First-principles data

With r2SCAN+rVV10, we obtain for VSeS in R$\bar{3}$m, #166 a reflectance (λ = 450 nm) of 35 %, a reflectance (λ = 550 nm) of 43 %, a reflectance (λ = 633 nm) of 47 % and a reflectance (λ = 650 nm) of 46 %. With r2SCAN meta-GGA, we obtain for MoNb in P4/nmm, #129 a reflectance (λ = 450 nm) of 62 %, a reflectance (λ = 550 nm) of 59 %, a reflectance (λ = 633 nm) of 61 % and a reflectance (λ = 650 nm) of 62 %. Calculations on Ru$_{2}$Sc$_{3}$Y$_{2}$ in C2/m, #12 with r2SCAN meta-GGA yield a reflectance (λ = 450 nm) of 54 %, a reflectance (λ = 550 nm) of 53 %, a reflectance (λ = 633 nm) of 51 % and a reflectance (λ = 650 nm) of 51 %. Calculations on RbV3F9 in P6/mmm with r2SCAN+U yield a reflectance (λ = 450 nm) of 4 %, a reflectance (λ = 550 nm) of 3 %, a reflectance (λ = 633 nm) of 2 % and a reflectance (λ = 650 nm) of 2 %.